First-principles data

La2B2O4SeS [Cm]
functional: DFT-PBEsol
static dielectric constant ε0: 9.7

Ti₃N [No. 65]
functional: hybrid DFT (HSE06)
lowest ω_opt(Γ) (< 0 if imaginary): 163.8 cm^-1

Ag4Br3Cl [Amm2]
functional: DFT-PBEsol
avg. distance from Br to its 4 NNs: 2.661 Å

zinc blende ZnSe [No. 216]
functional: evGW0@PBEsol
computed bandgap: 2.52 eV
observed: band gap = 2.7 eV (bulk)

In₅AlAs₃Sb₃ [No. 156]
functional: WC
remark: doubtful: it includes the strain energy of another functional's geometry
formation energy: -0.13 eV atom⁻¹

HfNb₃Si₂C₆ [No. 156]
functional: DFT-PBEsol
bulk elastic modulus: 193 GPa

NiSn [No. 194], in the IrSn lattice
functional: DFT (r2SCAN)
DOS near EF (about ±0.2 eV): 0.597 states/eV per atom
spin polarization P close to the Fermi level: -9.86 %
maximum local spin moment: 0.115 μ_B

monoclinic AlNbO4 [C2/m], +1% biaxial strain in the (001) plane
functional: hybrid DFT (HSE06)
computed lowest direct bandgap: 5.371 eV

Pd3Cu [Pm-3m]
functional: hybrid DFT (HSE06)
cell volume per atom: 14.2 Å3/atom

Pd₃Zn [No. 139]
functional: DFT-PBEsol
remark: without LO-TO splitting
highest Γ-point phonon frequency: 225 cm^-1

InAuAs₂ [No. 10]
functional: HSE03
computed bandgap: 0.00 eV

Mg₃Ga₂O₆ [No. 160], -2.4% biaxial strain parallel to (0001)
functional: G0W0+BSE
index of refraction n at a wavelength of 589 nm accounting for electron-hole attraction: 1.812